Within r²SCAN, Mo (Im-3m, cubic) ((112)[-1-11] shear at a constant hydrostatic pressure of 8 GPa, other stress components relaxed, stress and strain relative to the hydrostatic state) is found to have a ΔH_strain at 1.4% shear strain of 1.4 meV per atom, a ΔH_strain at 3.5% shear strain of 8.6 meV per atom, a ΔH_strain at 7% shear strain of 34.3 meV per atom, a ΔH_strain at 10.5% shear strain of 75.1 meV per atom, a ΔH_strain at 14% shear strain of 128.0 meV per atom and a ΔH_strain at 17.5% shear strain of 187.8 meV per atom.
The etch step (*N)3Si(NH2) + HF(g) → (*N)3SiF + NH3(g) (HF replacing NH2, with a neighbouring group of the surface as the proton's relay) on (10-10) face of beta-Si3N4 carrying 4.5 NH2 and 4.5 NH groups per square nanometer (cell area 1.32 nm²) was studied in HSE06-D3(BJ)//r²SCAN+rVV10 with a ωB97M-V cluster correction (remark: not checked against measurements), where its ΔE_ads prior to reaction (< 0 when bound) equals -0.76 eV, its reaction energy from separated reactants to separated products equals -1.07 eV, its E(adsorbed products) − E(separated reactants) equals -1.45 eV and its E_des of the gaseous product equals 0.38 eV.
La on Zr's site in monoclinic ZrO2 (P21/c) (charge +1, spin 1, about C1 symmetry, nucleus: Zr with 7 O at 2.03 to 2.45 Å, 2.06 Å from the atom with the most spin) was studied in DD-PBE0 on HSE06 geometries (remark: a lower, rearranged state exists), where its CQ(⁹¹Zr) equals 28.9 MHz and its spin density integrated over the atom's Voronoi cell equals -0.015 electrons.
Within r²SCAN, the coincidence interface of NiAl(110) with Al-terminated α-Al2O3(0001) (matched at 8:5 surface cells, rotated by 0°, Al2O3 strained by -1.8% and -3.7%) (remark: not checked against measurements; an idealized interface; the partner is strained, as a thick film wouldn't be; a lower structure may exist; the conductor's atoms have changed the termination) is found to have a work of separation between the interfacial NiAl layer and the rest of the NiAl of 3.44 J/m2.
Within rev-vdW-DF2, OH adsorbed on Rh(111) precovered with 9.9 CO per nm² (1.01 nm² cell) is found to have a total net Bader charge summed over the adsorbate atoms of -0.42 e, a ΔΦ (after minus before adsorption) of -0.33 eV and a highest harmonic vibrational frequency of the adsorbate of 3552 cm⁻¹.
gaseous NCl3⁺ (doublet, cation of: nitrogen trichloride) was studied in ωB97X-D3(BJ), where its harmonic wave number ν̃ of vibration 1 of 6 in order of increasing energy equals 197 cm⁻¹, its harmonic wave number ν̃ of vibration 2 of 6 in order of increasing energy equals 295 cm⁻¹, its harmonic wave number ν̃ of vibration 3 of 6 in order of increasing energy equals 295 cm⁻¹, its harmonic wave number ν̃ of vibration 4 of 6 in order of increasing energy equals 527 cm⁻¹, its harmonic wave number ν̃ of vibration 5 of 6 in order of increasing energy equals 936 cm⁻¹ and its harmonic wave number ν̃ of vibration 6 of 6 in order of increasing energy equals 936 cm⁻¹.
the gas-phase reaction AsH2(NHtBu) → AsH + tBuNH2 was studied in transition-state theory on CCSD(T)//PBE0-D3(BJ) (remark: not checked against measurements; the products need a change of spin), where its base-10 logarithm of the high-pressure limiting rate constant (in s⁻¹) at 200 °C equals -7.0, its base-10 logarithm of the high-pressure limiting rate constant (in s⁻¹) at 300 °C equals -3.4 and its base-10 logarithm of the high-pressure limiting rate constant (in s⁻¹) at 400 °C equals -0.9.
The etch step *YF2 + HCl(g) → *YF2-Cl + H (on 1 O) (HCl splitting its H-Cl bond) on fluorinated bixbyite Y2O3(111), with 3.1 bridging F per nm² (1.94 nm² cell) was studied in r²SCAN+rVV10 (remark: not checked against measurements), where its ΔE_ads prior to reaction (< 0 when bound) equals -0.42 eV and its product energy minus the sum of the isolated reactant energies equals -1.80 eV.
the gas-phase dissociative electron attachment e⁻ + Mo(EtCp)(CO)2(NO) → Mo(EtCp)(CO)2 + NO⁻ was studied in ωB97M-V//ωB97X-D3(BJ) (remark: not checked against measurements), where its thermochemical onset at 0 K equals 2.98 eV.
Within HSE, polar orthorhombic (Pca21) HfO2 with Lu on 6.25% of the cation sites and Nb on 6.25% of the cation sites (stress-free, one quasi-random Hf28Lu2Nb2O64 cell, single domain, axis 1 the long one and 3 along the polarization as counted from fluorite) (remark: not checked against measurements) is found to have a C44 of 96 GPa, a C55 of 87 GPa and a C66 of 130 GPa.
Within LAK on r²SCAN geometries, a Ga atom (bonded to 4 O; 2.79 Å from the defect) at an O vacancy (charge 0; the missing O was bonded to 2 In, 1 Ga and 1 Zn; nearest metals In at 1.6 Å, In at 2.0 Å, Zn at 2.5 Å, Ga at 2.8 Å and Zn at 3.6 Å) in amorphous In-Ga-Zn-O (In:Ga:Zn = 5:1:3) (remark: such values missed their lab check; a learned potential made the glass) is found to have a C_Q(⁷¹Ga) of 17.4 MHz.
Within LAK on r²SCAN geometries, an In atom (neighbours O at 2.10, 2.11, 2.17, 2.22, 2.24 and 2.39 Å; nearest metal Ga at 2.88 Å; 4.55 Å from the defect) at an O vacancy (charge +1; the missing O was bonded to 1 In and 2 Ga; nearest metals Ga at 2.1 Å, In at 2.1 Å, Ga at 2.6 Å, Ga at 2.9 Å and Ga at 3.4 Å) in amorphous In-Ga-O with In:Ga = 1:5 (remark: not checked against measurements; a learned potential made the glass; it may ionize in a larger cell; the isotropic part lacks core polarization; this form is never the stable one in HSE06) is found to have a ¹¹⁵In Fermi contact hyperfine coupling of 170 MHz, an A_min(¹¹⁵In) (hyperfine principal value of smallest magnitude) of 169 MHz, a second-strongest principal hyperfine coupling to the indium-115 nucleus of 170 MHz and a ¹¹⁵In hyperfine coupling tensor principal component (largest in magnitude) of 171 MHz.
gaseous TiCl3(OSiMe3)⁻ (doublet, anion of: trichloro(trimethylsiloxo)titanium) was studied in ωB97X-D3(BJ), where its largest ∠Cl–Ti–O equals 120 deg.
Within r²SCAN+rVV10, a bilayer of H-MoSTe (Te-Mo-S from the bottom) on WSe2 midway between AbA BaB and AbA CbC stacking (stacking sequence read from the bottom up, capital letters denote anions, lattice-matched by strain) (remark: not checked against measurements) is found to have an energy difference ΔE with respect to the AbA BaB stacking order of 28.04 meV per unit cell, a distance from the top atomic plane of the lower layer to the bottom atomic plane of the upper layer of 3.622 Å and a change in electrostatic potential from the bottom vacuum to the top vacuum of -1451.2 mV.
Within harmonic transition-state theory on rev-vdW-DF2, SiFCH3* → CH3* + SiF* on Si-terminated PtSi(011) (b < a < c) (remark: this method missed its lab check on barriers) is found to have a log10(kf/s⁻¹) at 200 °C of 1.3, a log10(kf/s⁻¹) at 300 °C of 3.2, a log10(kf/s⁻¹) at 400 °C of 4.6 and a log10 kb (s⁻¹ per site, unit coverages) at 300 °C of -1.2.
the gas-phase silylation Cu(iPr-amd) + Si2H6 → Cu(SiH3) + SiH3N(C(CH3)(NCH(CH3)2))(CH(CH3)2) (iPr-amd: N,N'-diisopropylacetamidinate) was studied in ωB97X-D3(BJ), where its length of the new copper–silicon bond in the first reaction product equals 2.25 Å, its first-product Mayer bond order for the newly created Cu–Si bond equals 1.07, its Hirshfeld stockholder charge on the first product's copper atom equals 0.23 e, its distance between the newly bonded Si and N atoms in the second product equals 1.77 Å, its Mayer bond order of the new Si-N bond in the second product equals 1.14 and its Hirshfeld atomic charge of Si in the second reaction product equals 0.31 e.
Within r²SCAN+rVV10, a full inhibitor layer of tris(dimethylamino)(methyl)silane (bound by SiMe(NMe2)3 → SiC7H20N3* + ½ H2) on Cu(111) (clean surface) (1.48 nm² supercell, coverage of 2.0 molecules/nm²) (remark: the full layer is unfavourable at 200 °C and 100 Pa; this layer may not form) is found to have an average C-Cu distance in the surface bonds of 2.09 Å, a mean Bader charge of the largest adsorbed fragment of a molecule of -0.10 e and a dipole moment change per cell with respect to the uninhibited surface (positive end outward = positive) of 1.35 e Å.
Within DD-PBE0 on r²SCAN+rVV10 geometries, rocksalt MgO with 2 Mg replaced by Be in a supercell of 16 formula units (model: one quasi-random cell, film orientation: (001), biaxial strain: -2%, space group: P1) (remark: not checked against measurements) is found to have a computed VBM–CBM gap of 8.14 eV.
The reaction SiH4(g) + Cl* → H* + SiH3Cl(g) (exchange with a surface group; the two bonds swap partners) at a surface Si atom on chlorine-terminated Si(001)-2×1 surface (2.36 nm² supercell) was studied in RPBE//r²SCAN+rVV10 (remark: not checked against measurements; includes a rearrangement after desorption), where its ΔE_des of the gaseous product equals -1.03 eV.
Within transition-state theory on optB88-vdW//r²SCAN+rVV10, the reaction [C2H5S]* + Hf(NMe2)4 → NMe2* + [C2H5S]Hf(NMe2)3 (Hf(NMe2)4 = tetrakis(dimethylamido)hafnium) at a full inhibitor layer of ethanethiol (bound by EtSH → C2H5S* + ½ H2; 6.3 per nm²) on bare Ru(0001) (1.57 nm² cell, gas at 10 Pa) (remark: not checked against measurements; an inhibitor lifts off the surface, over an unknown barrier; from a constrained structure, not a true saddle; with estimated vibrations) is found to have a lg(k/s⁻¹) for the reaction starting from the adsorbed state, 250 °C of -33.5.
An O atom (bonded to 2 In and 1 Ga; 1.96 Å from the defect) at interstitial H (charge -1; as a hydroxyl; nearest metals Zn at 2.5 Å, In at 2.8 Å, In at 2.8 Å, Ga at 3.0 Å and Ga at 3.1 Å) in amorphous In-Ga-Zn-O (In:Ga:Zn = 4:1:1) was studied in LAK on r²SCAN geometries (remark: such values missed their lab check; a learned potential made the glass; it may ionize in a larger cell; metals trap two of the electrons, and in HSE06 such forms are almost never as stable as charge +1), where its C_Q(¹⁷O) equals 2.93 MHz.
a stack of monoclinic HfO2(001) on amorphous SiO2 (interface 1) was studied in HISS (remark: one small model of the interface; the same calculation in HSE06 missed its lab check), where its valence band offset (VBM of monoclinic HfO2 less that of amorphous SiO2) equals 0.62 eV and its conduction band offset (CBM of amorphous SiO2 less that of monoclinic HfO2) equals 1.41 eV.
Within r²SCAN with half a core hole, an O atom (neighbours Ga at 1.82 Å (which has 4 O), Ga at 1.83 Å (4 O), Zn at 2.06 Å (4 O); 3.9 Å from the defect) at an O vacancy (charge 0; the missing O was bonded to 1 In, 1 Ga and 1 Zn; nearest metals Zn at 1.7 Å, In at 2.0 Å, Ga at 2.6 Å, Zn at 3.2 Å and Ga at 3.6 Å) in amorphous In-Ga-Zn-O (In:Ga:Zn = 1:3:2) (1 eV line broadening, absolute energy scale set by the measured peak of ZnO) (remark: not checked against measurements; a learned potential made the glass) is found to have an O K-edge XANES peak height (absolute cross section, peak 1 of 3) of 0.88 Mb, an O K-edge XAS peak cross-section (peak 2 of 3) of 1.37 Mb and a σ_peak (O K-edge XAS, peak 3 of 3) of 0.72 Mb.
V_N near the Si3N4/Si(001) interface (0.3 Å into a-Si3N4 from interface 1, 3 Si neighbors, EF = E_VBM(Si), N2 molecule reference) was studied in HSE (remark: one site in one model; the defect moves or rebonds away from this site; not checked against measurements), where its defect formation energy in charge state -1 equals 3.50 eV.
Al replacing Ga at the I1 fault, (0001) plane, in GaN (P6_3mc, hexagonal) (in the q = 0 charge state) was studied in r²SCAN, where its Bader charge on Al at the site closest to the fault plane equals 2.50 e, its dNN(Al), site closest to fault plane equals 1.895 Å, its aluminum Bader net charge away from the fault (bulk-like site) equals 2.50 e, its distance between Al and its closest neighboring atom, far from the fault equals 1.896 Å and its relaxation volume Ω_rel in the bulk-like region distant from the fault equals -2.0 Å^3.
Within HSE06 on r²SCAN geometries, the O atom (of those within 4 Å) whose 1s level changes most at an O vacancy (charge 0) in amorphous In-Zn-O with In:Zn = 1:3 (remark: such values missed their lab check; a learned potential made the glass; most sites may ionize in a larger cell; some sites aren't minima in HSE06; some sites include a lasting rearrangement of the glass) is found to have a ¹⁷O NMR quadrupolar coupling magnitude abs(C_Q), averaged over 16 sites of 2.60 MHz, a lowest absolute value of C_Q(¹⁷O) across 16 sites of 1.00 MHz, a highest absolute value of C_Q(¹⁷O) across 16 sites of 4.41 MHz, a variability (1 SD) in the magnitude of the ¹⁷O QCC (C_Q) across 16 sites of 0.84 MHz, a ¹⁷O NMR quadrupolar coupling magnitude abs(C_Q), averaged over the 3 sites with 3 O–In and 1 O–Zn bonds each of 2.59 MHz and a ¹⁷O NMR quadrupolar coupling magnitude abs(C_Q), averaged over the 8 sites with 1 O–In and 3 O–Zn bonds each of 2.48 MHz.
gaseous WO2Me⁻ (singlet, anion of: methyldioxotungsten) was studied in ωB97M-V//ωB97X-D3(BJ), where its singlet–triplet electronic energy gap (ET − ES) equals 0.32 eV.
Within GGA-PBEsol, Co substituting for Al at the Σ3 (112)[1-10] symmetric tilt grain boundary in RuAl with the CsCl structure (one segregated atom for every 0.87 nm² of boundary) (remark: not checked against measurements) is found to have a ΔE_seg for the lowest-energy segregation site, bulk RuAl substitutional reference (negative = attractive) of -0.55 eV.
An ordered monolayer of the thiol C6H5F9S (R-SH → RS* + H*, R = 1H,1H,2H,2H-perfluorohexyl, H* on a surface anion) on bare monoclinic WO3(001) was studied in r²SCAN+rVV10 on rev-vdW-DF2 geometries (remark: not checked against measurements; a small difference, which magnifies errors; at one density or more, protons moved, so the layer isn't quite the equation's product), where its ΔE per added molecule (1.84 → 3.69 molecules/nm², ΔE < 0 favorable) equals -1.6 eV.
Within r²SCAN, a regular Si-O bond near the interface of HfO2/SiO2 on Si(001) (1.7 Å into the amorphous SiO2 from interface 1, the upper (001) face of Si against SiO2, total charge 0, reaction: among the atoms of Si-O + H2O, a step that breaks Hf-O and O-H and forms O-H and Si-O) (remark: one path at one site in one model; not checked against measurements) is found to have an energy difference between final and initial states, E_f − Ei of 2.39 eV.
Mg3Au (P-3c1) (r2SCAN structure) was studied in r²SCAN + Boltzmann transport with a constant mean free path (remark: not checked against measurements), where its transverse ordinary magnetoresistance Δρ/ρ0 (three-axis mean, B × mean free path = 100 T·nm) equals 8.7 %, its transverse ordinary magnetoresistance Δρ/ρ0 (three-axis mean, B × mean free path = 1000 T·nm) equals 110 %, its three-axis-averaged longitudinal orbital magnetoresistance at Bλ = 100 T·nm equals 4.8 % and its three-axis-averaged longitudinal orbital magnetoresistance at Bλ = 1000 T·nm equals 40 %.
A Rh-on-Mg substitution (Rh_Mg) in MgO (Fm-3m, cubic) was studied in DD-RSH-CAM, where its nearest-neighbour Rh–O distance, charge state 0 equals 2.11 Å, its off-center displacement of Rh (charge state 0) equals 0.00 Å, its nearest-neighbour Rh–O distance, charge state -1 equals 2.28 Å and its off-center displacement of Rh (charge state -1) equals 0.00 Å.